DFT results

Compound; Case; Method; Remark; Result
NH2N adsorbed on the Ru (0001) facet; -; RPBE//rev-vdW-DF2; the same calculation in rev-vdW-DF2 missed its lab check; formation energy (against NH3(g) and H2(g)) 1.43 eV
Al(CH3)Br adsorbed on Mo(321); -; r2SCAN+rVV10//rev-vdW-DF2; "the same calculation in rev-vdW-DF2 missed its lab check; some starts fell apart, so it may be short-lived"; formation energy (against Al(s), HBr(g), CH4(g) and H2(g)) -3.18 eV
NBN adsorbed on Rh(211); -; rev-vdW-DF2; this method missed its lab check; formation energy (against NH3(g), BH3(g) and H2(g)) -1.22 eV
substitutional nitrogen impurity (N_O) in amorphous InGaZnO4; at an O site originally bonded to In at 2.06 Å, Zn at 2.16 Å, In at 2.21 Å, In at 2.24 Å, Fermi level at the conduction band minimum, against ½N2 and ½O2; r2SCAN; "a learned potential made the glass; not checked against measurements, and a related check on crystals missed; a single hole may be bound too weakly; one site in one model"; formation energy (charge 0) 4.76 eV
atomic H adsorbed on Ir(111) precovered with 15.5 Si per nm²; 1.61 nm² cell; rev-vdW-DF2; this method missed its lab check on clean surfaces; formation energy (against H2(g)) -0.03 eV